Computed values

BaCaSi (Pnma) by the study of doping limits (r2SCAN, against HSE06's band edges) → n-type doping limit below the conduction-band bottom -0.81 eV
NpAl3 (Pm-3m) by DFT-r2SCAN → root-mean-square Fermi velocity 4.49 10⁵ m/s, plasma frequency along a 3.63 eV, plasma frequency along b 3.63 eV, plasma frequency along c 3.63 eV
beta-Y2Si2O7 (C2/m), (110) surface by DFT-r2SCAN → surface energy 1.12 J/m²
Hf3C2Sb (P63/mmc) by DFT-r2SCAN → shear modulus 93 GPa, Young's modulus 237 GPa